Simulation summary

| compound | space group | theory | remark | result |
|---|---|---|---|---|
| NbTe$_2$ (niobium(IV) telluride) | P6$_3$/mmc, No. 194 | r²SCAN+rVV10 | the magnetic order is undecided | max. atomic moment 0.62 μ_B; magnetic polarization J 0.12 T; absolute spin polarisation at the Fermi level 32 %; energy advantage of parallel spin alignment over the best alternative arrangement 1 meV per magnetic atom |
| CoRh$_2$ | P6$_3$/mmc, No. 194 | r2SCAN meta-GGA | - | max. atomic moment 2.21 μ_B; magnetic polarization J 0.00 T; absolute spin polarisation at the Fermi level 0.00 %; energy advantage of parallel spin alignment over the best alternative arrangement -18 meV per magnetic atom |
| Fe$_2$SeS$_2$ | R-3m, No. 166 | r²SCAN+rVV10 | - | max. atomic moment 3.39 μ_B; magnetic polarization J 0.00 T; energy advantage of parallel spin alignment over the best alternative arrangement -381 meV per magnetic atom |
| Mn$_4$Cu$_3$Sn | R-3m, No. 166 | r2SCAN meta-GGA | - | max. atomic moment 4.02 μ_B; magnetic polarization J 0.00 T; absolute spin polarisation at the Fermi level 0.00 %; energy advantage of parallel spin alignment over the best alternative arrangement -133 meV per magnetic atom |
| PbLa$_3$W$_4$O$_{14}$ | C2/m, No. 12 | r²SCAN+U | - | max. atomic moment 0.98 μ_B; magnetic polarization J 0.27 T; energy advantage of parallel spin alignment over the best alternative arrangement 10.7 meV per magnetic atom |
| Mn2Ga6P | P-421m | r2SCAN meta-GGA | the magnetic order is undecided | max. atomic moment 3.29 μ_B; magnetic polarization J 0.00 T; absolute spin polarisation at the Fermi level 0.00 % |
| Ba$_2$La$_2$NiAs$_4$ | Pm, No. 6 | r2SCAN meta-GGA | - | max. atomic moment 0.41 μ_B; magnetic polarization J 0.01 T; absolute spin polarisation at the Fermi level 25 %; energy advantage of parallel spin alignment over the best alternative arrangement -5 meV per magnetic atom |
| MnCoAl$_2$ | P4/mmm, No. 123 | r2SCAN meta-GGA | - | max. atomic moment 2.90 μ_B; magnetic polarization J 0.60 T; absolute spin polarisation at the Fermi level 10 %; energy advantage of parallel spin alignment over the best alternative arrangement 58 meV per magnetic atom |
| MoO2 | I41/amd | r²SCAN+U | - | max. atomic moment 1.25 μ_B; magnetic polarization J 0.60 T; absolute spin polarisation at the Fermi level 100 %; energy advantage of parallel spin alignment over the best alternative arrangement 50 meV per magnetic atom |
| MoMn$_3$AlAs$_4$ | C2/m, No. 12 | r²SCAN+rVV10 | the magnetic order is undecided | max. atomic moment 3.73 μ_B; magnetic polarization J 0.86 T; absolute spin polarisation at the Fermi level 27 %; energy advantage of parallel spin alignment over the best alternative arrangement 0.5 meV per magnetic atom |
| GdBiO$_3$ | Cc, No. 9 | r2SCAN meta-GGA | the magnetic order is undecided | max. atomic moment 6.88 μ_B; magnetic polarization J 0.34 T; energy advantage of parallel spin alignment over the best alternative arrangement -2 meV per magnetic atom |
| MnP-type ruthenium monoarsenide | - | r²SCAN+rVV10 | - | max. atomic moment 0.32 μ_B; magnetic polarization J 0.00 T; absolute spin polarisation at the Fermi level 0.00 %; energy advantage of parallel spin alignment over the best alternative arrangement -13.1 meV per magnetic atom |